Simulation summary

With M06-SX, we obtain for rhombohedral BaBiO3 (uniaxial [0001] strain of +1.6%) a calculated band gap of 1.35 eV.
With rVV10, we obtain for monoclinic P (space group P2/m, #10) (uniaxial [010] strain of -0.5%) an energy relative to the unstrained cell of 0.247 meV/atom and a uniaxial stress, positive in tension of -0.771 GPa.
Calculations on Sr7CaAs4 (space group R3m) with DFT (r2SCAN) (remark: without LO-TO splitting) yield a highest zone-center phonon of 183 cm-1.
Calculations on tetragonal Ta-W-Ti compound TaW2Ti2 (space group I4/mmm, #139) with EAM (force field) yield an elastic constant C44 of 109.5 GPa, a Poisson's ratio (Hill average) of 0.302, a longitudinal speed of sound in a polycrystal of 4.783 km/s, a transverse speed of sound in a polycrystal of 2.547 km/s and an elastic Debye temperature of 329.7 K.
Calculations on Cs2AuCl (space group P4/mmm) with SevenNet-l3i5 (machine-learned potential) yield an elastic constant C44 of 4.01 GPa, a Poisson's ratio (Hill average) of 0.303, a longitudinal speed of sound in a polycrystal of 1.962 km/s, a transverse speed of sound in a polycrystal of 1.042 km/s and an elastic Debye temperature of 101.1 K.
Calculations on trigonal Ca2OsO6 (calcium osmium oxide) (space group P-3, #147) (same cell size and shape as Sr2OsO6) with r2SCAN+D3(BJ) yield a lowest optical phonon at the zone centre (negative if imaginary) of 83.52 cm⁻¹, a mean electronic relative permittivity of 6.653 and a long-wavelength refractive index (mean over directions) of 2.579.
Calculations on monoclinic HgTl2PbBr4 (mercury thallium lead bromide) (space group C2/m, #12) with evGW0@r2SCAN yield a calculated band gap of 3.14 eV.
Calculations on triclinic In2 S2 Se2 Zn1 (space group P1, #1) (at p = 4 GPa) with DFT (r2SCAN) (remark: without LO-TO splitting) yield a highest zone-center phonon of 335 cm-1.